{"compound": "GaFe6Ge", "space_group": "P4/mmm", "method": "r2SCAN", "rms displacement along one axis at 298 K (Fe) [Å]": 0.070, "rms displacement along one axis at 298 K (Ga) [Å]": 0.069, "rms displacement along one axis at 298 K (Ge) [Å]": 0.069}
{"compound": "InVO4", "space_group": "Cmcm", "method": "r2SCAN", "rms displacement along one axis at 298 K (In) [Å]": 0.076, "rms displacement along one axis at 298 K (V) [Å]": 0.071, "rms displacement along one axis at 298 K (O) [Å]": 0.094}
{"compound": "Ga2CaSe2S2", "space_group": "Cccm", "method": "r2SCAN", "rms displacement along one axis at 298 K (Ca) [Å]": 0.143, "rms displacement along one axis at 298 K (Ga) [Å]": 0.105, "rms displacement along one axis at 298 K (Se) [Å]": 0.105, "rms displacement along one axis at 298 K (S) [Å]": 0.111}
{"compound": "CrAl2InS6", "space_group": "C2/c", "method": "r2SCAN", "rms displacement along one axis at 298 K (In) [Å]": 0.095, "rms displacement along one axis at 298 K (Al) [Å]": 0.087, "rms displacement along one axis at 298 K (Cr) [Å]": 0.077, "rms displacement along one axis at 298 K (S) [Å]": 0.095}
{"compound": "Rb3NpO4(OH)2·3H2O", "space_group": "C2/c", "method": "r2SCAN", "rms displacement along one axis at 298 K (Rb) [Å]": 0.155, "rms displacement along one axis at 298 K (Np) [Å]": 0.110, "rms displacement along one axis at 298 K (O) [Å]": 0.161, "rms displacement along one axis at 298 K (H) [Å]": 0.186}
{"compound": "AlGa2Te3", "space_group": "C2/m", "method": "r2SCAN+rVV10", "rms displacement along one axis at 298 K (Ga) [Å]": 0.128, "rms displacement along one axis at 298 K (Al) [Å]": 0.123, "rms displacement along one axis at 298 K (Te) [Å]": 0.124}
{"compound": "orthorhombic silver aluminate", "method": "r2SCAN", "rms displacement along one axis at 298 K (Ag) [Å]": 0.129, "rms displacement along one axis at 298 K (Al) [Å]": 0.080, "rms displacement along one axis at 298 K (O) [Å]": 0.098}
{"compound": "L12 Cu3Al", "space_group": "Pm-3m", "method": "r2SCAN", "rms displacement along one axis at 298 K (Cu) [Å]": 0.083, "rms displacement along one axis at 298 K (Al) [Å]": 0.080}
{"compound": "strontium nitride fluoride (Sr2NF)", "space_group": "Fd-3m", "method": "r2SCAN", "rms displacement along one axis at 298 K (Sr) [Å]": 0.086, "rms displacement along one axis at 298 K (N) [Å]": 0.092, "rms displacement along one axis at 298 K (F) [Å]": 0.136}
{"compound": "Ba3Fe3NbSi2O14", "space_group": "P321", "method": "r2SCAN+U", "rms displacement along one axis at 298 K (Ba) [Å]": 0.090, "rms displacement along one axis at 298 K (Fe) [Å]": 0.080, "rms displacement along one axis at 298 K (Nb) [Å]": 0.080, "rms displacement along one axis at 298 K (Si) [Å]": 0.077, "rms displacement along one axis at 298 K (O) [Å]": 0.107}
{"compound": "Cu3K2P4O12F4", "space_group": "P21/c", "method": "r2SCAN", "rms displacement along one axis at 298 K (K) [Å]": 0.140, "rms displacement along one axis at 298 K (Cu) [Å]": 0.116, "rms displacement along one axis at 298 K (P) [Å]": 0.098, "rms displacement along one axis at 298 K (O) [Å]": 0.124, "rms displacement along one axis at 298 K (F) [Å]": 0.135}
{"compound": "ZnPbF6", "space_group": "R-3", "method": "r2SCAN", "rms displacement along one axis at 298 K (Pb) [Å]": 0.098, "rms displacement along one axis at 298 K (Zn) [Å]": 0.106, "rms displacement along one axis at 298 K (F) [Å]": 0.133}